DFT results

When an isolated neutral V–Cu atom pair (lowest-energy electronic solution found, head-on encounter, energy as ECM) is calculated with scalar-relativistic r2SCAN (remark: not checked against measurements; r2SCAN's free V atom has a configuration that isn't the lowest in CCSD(T)), the apsis of the collision at 1 eV is 1.720 angstrom, the apsis of the collision at 3 eV is 1.605 angstrom, the apsis of the collision at 10 eV is 1.394 angstrom, the apsis of the collision at 30 eV is 1.176 angstrom, the apsis of the collision at 100 eV is 0.933 angstrom and the apsis of the collision at 300 eV is 0.715 angstrom.
We ran rev-vdW-DF2 on the reaction cyclo[C(CHC)CHCHCHCH]* → cyclo[C(CC)CHCHCHCH]* + H* on Mo(110) (remark: this method missed its lab check) and found that its activation barrier relative to the adsorbed reactant is 0.79 eV.
When the scission of the Si-N bond of SiF3-NH2 (a Si3N4 model cluster) by HF2⁻ in aqueous solution (3 extra explicit H2O, [etchant] = 1 M, associative alternative to the lowest pathway found) is calculated with ωB97M-V/C-PCM//B3LYP-D4 (remark: this method missed its lab check; rough, as a constrained structure stands in for a saddle; ωB97M-V's Si-N barriers are far below those from measured etch rates), the free energy of activation ΔG_act (25 °C, max. rise from reactants or any prior minimum) is 56.5 kJ/mol.
When an O atom (bonded to 3 In and 1 Ga; 3.80 Å from the defect) at interstitial H (charge -1; as a hydroxyl; nearest metals Ga at 2.7 Å, Zn at 2.7 Å, In at 2.9 Å, In at 2.9 Å and In at 3.1 Å) in non-crystalline In–Ga–Zn oxide with [In]:[Ga]:[Zn] = 2:2:1 is calculated with DFT (r2SCAN) (remark: such values missed their lab check; a learned potential made the glass; metals trap two of the electrons, and in HSE06 such forms are almost never as stable as charge +1), the electric quadrupole coupling constant C_Q of the O-17 nucleus is 2.55 MHz and the electric field gradient asymmetry parameter is 0.36.
When gaseous SbCl3(PH3) is calculated with PBE0-D3(BJ), the dipole moment of the molecule, μ is 4.09 D, the HOMO level is -7.98 eV, the calculated ε_LUMO − ε_HOMO is 6.15 eV, the zero point energy is 75.7 kJ/mol, the standard entropy S° at 298 K is 435 J/(mol K) and the harmonic IR peak position of the most intense band is 347 cm-1.
We ran ωB97X-D3(BJ) on gaseous TiCl3(OEt)⁺ (doublet, cation of: trichloro(ethoxo)titanium) (remark: the ion is at best metastable) and found that its highest Hirshfeld atomic spin density on any Cl atom is 0.03 and its Hirshfeld spin population ρs(OEt) is 0.94.
When the reaction Si-O + HBr → Si-Br + H-O of one molecule with one Si-O bond in glassy SiO2 (at a typical Si–O–Si linkage of 158°, breaking bond 1.61 Å, target Si bonded to 4 O, leaving O to 2 Si) is calculated with r2SCAN+rVV10 (remark: this method missed its lab check on reaction energies; a learned potential made the glass), the reaction energy ΔE referenced to the isolated molecule and the bare glass, negative if favorable is 1.26 eV.
We ran hybrid DFT (HSE06) on a native gallium interstitial in GaP (charge +2, spin 1/2, about Td symmetry, nucleus: P with 4 Ga at 2.34 to 2.37 Å, 5.96 Å from the atom with the most spin, mean of 12 alike) and found that its atomic spin population (Voronoi partitioning) is 0.009 electrons and its p-projected spin magnetization within the atom's PAW sphere is 0.004 electrons.